DFT results

a-InGaZnO₄ obtained at a quenching rate of 270 K ps⁻¹, O atom (bonded to 1 In and 2 Ga; 1.80 Å from the defect) at an O vacancy holding one H (charge -1; as H on metal; the missing O was bonded to 2 In and 1 Ga; nearest metals Ga at 1.6 Å, In at 2.1 Å, In at 2.7 Å, Ga at 3.5 Å and Ga at 3.6 Å) | HSE06 on r2SCAN geometries (remark: such values missed their lab check; a learned potential made the glass; it may ionize in a larger cell; metals trap two of the electrons, and in HSE06 such forms are almost never as stable as charge +1) | ¹⁷O C_Q: -4.80 MHz